Calculations on Sc5Mg2Rh2Ga (P4/mbm) with DFT (r2SCAN) yield a cell volume per atom of 20.9 A^3/atom.
With r²SCAN+U, we obtain for Sr₅Ca₃CoFe₇O₂₄ (Cm) a cell volume per atom of 11.2 A^3/atom.